DFT results

formula	space group	case	functional	remark	result
Hf2ZrS3Se3	P31m	Cu_i[0] defect, supercell of 27 atoms	DD-RSH-CAM	-	theoretical gap between filled and empty levels 0.000 eV
CsScHgF6	P312	Cs_i[0] defect, supercell of 27 atoms	GW (G₀W₀@r²SCAN)	-	theoretical gap between filled and empty levels 2.918 eV
Mn3PtS8	R-3m	-	HSE06 hybrid DFT	-	theoretical gap between filled and empty levels 0.138 eV; largest spin moment on one atom 3.536 μB
La5AlSe8	I-4	Br substituting for Se (site 1 of 2), 1 in 16	HSE06 hybrid DFT	-	theoretical gap between filled and empty levels 0.000 eV
KAuCdS2	P2/c	P_S defect, sublattice concentration 1/12	HISS	-	theoretical gap between filled and empty levels 1.672 eV; net spin moment of the cell 1 μB; largest spin moment on one atom 0.364 μB
TiS2I2	-	Sb substituting for S (site 1 of 2) in a sheet, 1 in 12	HSE06 hybrid DFT	-	theoretical gap between filled and empty levels 0.852 eV; net spin moment of the cell 1 μB; largest spin moment on one atom 0.368 μB
rock salt scandium nitride	Fm-3m	Ge_Sc defect, sublattice concentration 1/27	optPBE-vdW	-	theoretical gap between filled and empty levels 0.000 eV
Al6Ge5	R-3c	Mo substituting for Al, 1 in 24	HSE06 hybrid DFT	-	theoretical gap between filled and empty levels 0.000 eV
SbSe	P-3m1	Cl_Se defect (site 3 of 3), sublattice concentration 1/24	HSE06+D3(BJ)	-	theoretical gap between filled and empty levels 0.000 eV
Cu3V2O8	P-1	Ge substituting for V, 1 in 4	r2SCAN meta-GGA	-	theoretical gap between filled and empty levels 0.247 eV
In3Ga3AlSb7	Cm	Sn_In defect (site 2 of 3), sublattice concentration 1/9	DFT-LDA	-	theoretical gap between filled and empty levels 0.000 eV
Hg2AsCl2	C2/m	V_As[0] defect (site 2 of 2), supercell of 40 atoms	HSE06 hybrid DFT	-	theoretical gap between filled and empty levels 0.145 eV; largest spin moment on one atom 0.112 μB
YZnSbO	P4/nmm	V_Sb[0] defect, supercell of 32 atoms	HSE06 hybrid DFT	doubtful: the moment doesn't fit the electron count, so bands are partly filled on this k-mesh	theoretical gap between filled and empty levels 0.000 eV; net spin moment of the cell 0.500 μB; largest spin moment on one atom 0.080 μB
epsilon-iron monosilicide	P213	-	BEEF-vdW	-	theoretical gap between filled and empty levels 0.182 eV
barium metavanadate (BaV2O6)	C2/m	v_O[0] defect (site 2 of 3), supercell of 27 atoms	DD-r²SCANH	-	theoretical gap between filled and empty levels 2.889 eV; net spin moment of the cell 2 μB; largest spin moment on one atom 0.712 μB
In7P2As4Sb	R3m	-	SG4	-	theoretical gap between filled and empty levels 0.000 eV
chalcopyrite copper indium sulfide	I-42d	Tl_In defect, Tl doping level: 6.25%	GGA-PBEsol	-	theoretical gap between filled and empty levels 0.000 eV
CuBS2	I-42d	Ge substituting for Cu, 1 in 8	DD-RSH-CAM	-	theoretical gap between filled and empty levels 0.000 eV
zinc metasilicate (ZnSiO3)	Ibam	Mo_Si defect, sublattice concentration 1/8	DD-RSH-CAM	-	theoretical gap between filled and empty levels 5.562 eV; net spin moment of the cell 2 μB; largest spin moment on one atom 1.135 μB
Ag2CdSnSTe3	Cm	-	HISS	-	theoretical gap between filled and empty levels 1.017 eV
hexagonal tungsten disilicide	P6222	Nb_Si defect, sublattice concentration 1/18	GGA-PBEsol	-	theoretical gap between filled and empty levels 0.000 eV
gadolinium pyrogermanate (Gd2Ge2O7)	C2/m	V_Ge[0] defect, supercell of 33 atoms	HSE06 hybrid DFT	-	theoretical gap between filled and empty levels 2.727 eV; net spin moment of the cell 46 μB; largest spin moment on one atom 6.919 μB
NiPbF6	R-3	Bi_Pb defect, sublattice concentration 1/4	HSE06 hybrid DFT	-	theoretical gap between filled and empty levels 0.726 eV; net spin moment of the cell 7.003 μB; largest spin moment on one atom 1.788 μB
Li2CoSnS4	Pc	Sb_Co defect, sublattice concentration 1/4	r²SCAN0	-	theoretical gap between filled and empty levels 1.629 eV; net spin moment of the cell 8 μB; largest spin moment on one atom 2.651 μB
Hg7Se2Te5	Cm	V_Se[0] defect (site 1 of 2), supercell of 42 atoms	r2SCAN meta-GGA	-	theoretical gap between filled and empty levels 0.000 eV
Sc6AlN7	I4/mmm	C_N defect (site 2 of 4), C doping level: 7.14%	rev-vdW-DF2	-	theoretical gap between filled and empty levels 0.000 eV
Ge7Si5	Pm	Si_i[0] defect, supercell of 24 atoms	HSE06 hybrid DFT	-	theoretical gap between filled and empty levels 0.000 eV
ordered Cd0.6Hg0.4Te	Cm	-	DFT-LDA	-	theoretical gap between filled and empty levels 0.016 eV
Cd3SSe2	P63mc	Cd_i[0] defect, supercell of 48 atoms	HSE06 hybrid DFT	-	theoretical gap between filled and empty levels 0.000 eV; net spin moment of the cell 0.000 μB; largest spin moment on one atom 0.000 μB
RbAgO2	Pmmm	F_O defect, sublattice concentration 1/16	r²SCAN+D4	-	theoretical gap between filled and empty levels 0.293 eV
chalcopyrite zinc germanium arsenide	-	Bi_Ge defect, sublattice concentration 1/8	GGA-PBEsol	-	theoretical gap between filled and empty levels 0.000 eV
SnSi2Ge3	P-4m2	-	GGA-PBEsol	-	theoretical gap between filled and empty levels 0.000 eV